Simulation summary

## VTe2 (C2/m)
r²SCAN+rVV10 results
distance between the nearest vanadium and tellurium atoms: 2.68 Å

## tetragonal Ca$_2$VO$_4$ (I-42d)
r²SCAN+U results
distance between the nearest vanadium and oxygen atoms: 1.80 Å
distance between the nearest calcium and oxygen atoms: 2.28 Å

## Ba2ErCu3O6 (P4/mmm, No. 123)
r2SCAN meta-GGA results
distance between the nearest copper and oxygen atoms: 1.80 Å
distance between the nearest erbium and oxygen atoms: 2.38 Å
distance between the nearest barium and oxygen atoms: 2.76 Å

## trigonal BaNiTeO$_6$ (P312)
r²SCAN+U results
distance between the nearest nickel and oxygen atoms: 1.88 Å
distance between the nearest tellurium and oxygen atoms: 1.93 Å
distance between the nearest barium and oxygen atoms: 2.67 Å

## KHoW2O8 (C2/c)
r2SCAN meta-GGA results
distance between the nearest tungsten and oxygen atoms: 1.78 Å
distance between the nearest holmium and oxygen atoms: 2.25 Å
distance between the nearest potassium and oxygen atoms: 2.77 Å

## monoclinic lanthanum diselenide (P2$_1$/c)
r²SCAN+rVV10 results
minimum Se–Se interatomic distance: 2.48 Å
distance between the nearest lanthanum and selenium atoms: 3.02 Å

## Cu2ZnGeTe4 (I-42m)
r²SCAN+rVV10 results
distance between the nearest copper and tellurium atoms: 2.54 Å
distance between the nearest germanium and tellurium atoms: 2.63 Å
distance between the nearest zinc and tellurium atoms: 2.65 Å

## rhombohedral RbSmO$_2$ (R-3m)
r2SCAN meta-GGA results
distance between the nearest samarium and oxygen atoms: 2.38 Å
distance between the nearest rubidium and oxygen atoms: 2.94 Å